Simulation summary

FeGa2Se4 (iron gallium selenide) [I-4] by r2SCAN -> electrons per atom (filled shells, Fe 3d) 6.4, band centre from the valence band top (filled shells, Fe 3d) -3.13 eV, electrons per atom (filled shells, Ga 4s) 1.0, band centre from the valence band top (filled shells, Ga 4s) -7.80 eV, electrons per atom (filled shells, Ga 4p) 1.7, electrons per atom (filled shells, Se 4p) 4.6
Na5MnS4 (sodium manganese sulfide) [Pmmn] by r2SCAN -> net magnetic moment 0.40 μB per atom
Cs2CeCu3F12 (cesium cerium copper fluoride) [R-3m] by r2SCAN shifted to the HSE06 gap -> onset of direct absorption at 1 per μm 3.43 eV, theoretical onset above band gap 0.18 eV, onset of direct absorption at 10 per μm 3.50 eV, direct absorption at 589 nm 0.00 per μm, efficiency of an ideal solar cell 0.5 μm thick by direct absorption 1.6 %
CuFeF5 (copper iron fluoride) [P-1] by r2SCAN+U -> mean Bader charge (Cu) 1.45 e, mean Bader charge (Fe) 2.18 e, mean Bader charge (F) -0.73 e
Na2Pb2InBr7 (sodium lead indium bromide) [Imm2] by r2SCAN+rVV10 -> electrons per atom (filled shells, Pb 6s) 2.0, band centre from the valence band top (filled shells, Pb 6s) -6.90 eV, electrons per atom (filled shells, Pb 6p) 1.4, electrons per atom (filled shells, In 5s) 2.0, band centre from the valence band top (filled shells, In 5s) -2.70 eV, electrons per atom (filled shells, In 5p) 0.7
Pt5GaSi (platinum gallium silicide) [P4/mmm] by r2SCAN -> unscreened plasma energy of free electrons 4.44 eV, least unscreened plasma energy over polarisations 4.37 eV, lowest plasmon 17.17 eV, plasmonic quality −ε1/ε2 at 633 nm 0.10, sunlight absorbed by an opaque piece 39 %, daylight through a 10 nm film 16 %
Cs2AgAlCl6 (cesium silver aluminum chloride) [P-3m1] by r2SCAN -> r2SCAN gap without the coupling 4.10 eV
Ra2YIrO6 [Fm-3m] by r2SCAN -> mean Bader basin volume (Ra) 24.8 Å³, mean Bader basin volume (Y) 11.9 Å³, mean Bader basin volume (Ir) 11.2 Å³, mean Bader basin volume (O) 13.0 Å³
PbAlIrO6 [P-31c] by r2SCAN -> nearest neighbours (Al–O) 1.89 Å, nearest neighbours (Ir–O) 1.94 Å, nearest neighbours (Pb–O) 2.24 Å
RbAcTe2O8 [C2/m] by r2SCAN -> volume 15.8 Å³ per atom
AgInSn2Se6 (silver indium tin selenide) [C2/c] by r2SCAN+rVV10 -> energy above hull 108 meV/atom, cohesive energy 3.25 eV/atom, density 5.42 g/cm³, formation energy with spin-orbit coupling -0.355 eV/atom
C18H16MnN5O4 [P-1] by r2SCAN+rVV10 -> elastic constant (C44) 6.5 GPa, elastic constant (C55) 9.9 GPa, elastic constant (C66) 11.5 GPa, elastic constant (C14) -0.7 GPa, elastic constant (C15) 0.1 GPa, elastic constant (C16) 3.5 GPa
In4Sn3O12 (indium tin oxide) [P1] by r2SCAN shifted to the HSE06 gap -> refractive index at long wavelengths 2.01, electronic permittivity 4.03, refractive index at 589 nm 2.07, birefringence at long wavelengths 0.005, birefringence at 589 nm 0.005, Abbe number 21
W-Ni-Zn compound WNi14Zn [P4/mmm] by r2SCAN -> mean Bader basin volume (W) 13.3 Å³, mean Bader basin volume (Ni) 10.8 Å³, mean Bader basin volume (Zn) 10.2 Å³
SrZrF6 (strontium hexafluorozirconate) [Fm-3m] by r2SCAN -> electrons per atom (filled shells, Zr 4d) 1.5, band centre from the valence band top (filled shells, Zr 4d) -1.89 eV, electrons per atom (filled shells, F 2p) 5.6, band centre from the valence band top (filled shells, F 2p) -0.90 eV
MnGeI4 [C2/m] by HSE06 -> theoretical least direct gap 2.96 eV, theoretical band gap with spin-orbit coupling 2.84 eV
SnO (stannous oxide) [Pca2_1] by r2SCAN+rVV10 -> elastic constant (C44) 15.1 GPa, elastic constant (C55) 32.2 GPa, elastic constant (C66) 9.7 GPa
C13H11NO3S [P-1] by r2SCAN+rVV10 -> mean Bader basin volume (C) 10.5 Å³, mean Bader basin volume (H) 6.0 Å³, mean Bader basin volume (O) 17.8 Å³, mean Bader basin volume (N) 14.0 Å³, mean Bader basin volume (S) 5.6 Å³
BiScS2 [P1] by r2SCAN+rVV10 -> bulk over shear modulus 2.57, longitudinal sound speed 3.66 km/s, transverse sound speed 1.85 km/s, mean sound speed 2.08 km/s, Debye temperature 211 K, minimum lattice thermal conductivity 0.48 W/(m K)
CaZn2(O2)(PO4)2 [Pbcn] by r2SCAN shifted to the HSE06 gap -> refractive index at long wavelengths 1.58, electronic permittivity 2.50, refractive index at 589 nm 1.60, birefringence at long wavelengths 0.018, birefringence at 589 nm 0.021, Abbe number 47
RuCuLaBaO6 [I-4] by r2SCAN+U -> electrons per atom (filled shells, Cu 3d) 9.2, band centre from the valence band top (filled shells, Cu 3d) -3.88 eV, electrons per atom (filled shells, Ru 4d) 5.6, band centre from the valence band top (filled shells, Ru 4d) -4.26 eV, electrons per atom (filled shells, O 2p) 5.0, band centre from the valence band top (filled shells, O 2p) -2.90 eV
MgAu2F12 [P-4m2] by r2SCAN+rVV10 -> field gradient Vzz (Mg) -0.091 ×10²¹ V/m², field gradient's asymmetry (Mg) 0.00, quadrupole coupling size (Mg) 0.437 MHz, highest NQR line (Mg) 0.131 MHz
Y-Pt-Al compound Y3Pt4Al2 [C2/m] by r2SCAN -> nearest neighbours (Pt–Al) 2.52 Å, nearest neighbours (Y–Pt) 2.82 Å
Rb2CrCl4 [I4/mmm] by r2SCAN+U+rVV10 -> magnetisation 0.24 T, spin polarisation at Fermi level 100 % [expt.: Rb2CrCl4 (phase not stated): saturation magnetisation = 0.227 T]